Simulation summary

Task: estimate the r2SCAN result for SrCu2Zn3 (P6/mmm).
Answer: formation energy from the elements -0.18 eV/atom

Q: What does vdW-DF3-opt2 give for As$_{2}$Rb$_{2}$Se$_{6}$Sn (P-3)?
A: The formation energy from the elements is -0.55 eV/atom.

Q: What does LDA give for the Al$_{7}$Ca$_{2}$ (10-14) surface (R-3m)?
A: The specific surface energy is 1.01 J m-2.

Task: estimate the the study of a defect (r2SCAN, against HSE06's band edges, with one trapped carrier's self-interaction removed) result for magnesium in an interstitial position (Mg$_\text{i}$) in MoO$_{6}$Sr$_{3}$ (R-3).
Answer: E$_{f}$(defect) at E$_{F}$ = (E$_{V}$ + E$_{C}$)/2 for the most favorable chemical potentials -0.37 eV and midgap interstitial formation energy E$_{form}$ relative to the elemental phase -3.41 eV

Task: estimate the r2SCAN result for a (3-1-21)-oriented surface of willemite (O$_{4}$SiZn$_{2}$).
Answer: specific surface energy 1.24 J m-2

Task: estimate the r2SCAN result for CaGe$_{4}$Ni$_{6}$ (P-6m2).
Answer: rigidity modulus 57 GPa and Young's modulus E 153 GPa

Q: What does r2SCAN, against HSE06's band edges give for iron replacing gallium (Fe$_\text{Ga}$) in hexagonal Ga$_{2}$S$_{3}$?
A: The acceptor ionization energy ΔE$_{A}$ from the valence band edge is 1.47 eV and the depth of the deepest CTL from the closest band edge is 1.46 eV.

Task: estimate the r2SCAN result for InAlSe3 (P61).
Answer: density 4.61 g cm⁻³, decomposition energy ΔE$_{d}$ (compound minus competing phases) -16 meV/atom and E$_{coh}$ per atom 3.58 eV/atom

Task: estimate the r2SCAN+U (on a learned potential's structures, which DFT didn't relax again where its forces were small, with any size correction from that potential's own relaxations) result for CaFeMgNaO$_{12}$Si$_{4}$ (C2).
Answer: lowest energy barrier for long-range migration of interstitial Cu 1.016 eV

Task: estimate the r2SCAN result for HfIr$_{2}$Lu (P4/mmm).
Answer: rigidity modulus 68 GPa and Young's modulus E 181 GPa

Task: estimate the r2SCAN+rVV10 result for Na3SbTe3 (P213).
Answer: density 4.40 g cm⁻³, decomposition energy ΔE$_{d}$ (compound minus competing phases) 9 meV/atom and E$_{coh}$ per atom 2.73 eV/atom

Task: estimate the r2SCAN+rVV10 result for β-BeO.
Answer: density 2.92 g cm⁻³, decomposition energy ΔE$_{d}$ (compound minus competing phases) 18 meV/atom and E$_{coh}$ per atom 6.35 eV/atom
Experimentally, it has a density of 2.69 g/cm³ (beta, tetragonal). Experimentally, BeO (P63mc) has a cohesive energy of 6.07 eV per atom (atomization enthalpy at 298 K, from measured heats, thermochemical cycle).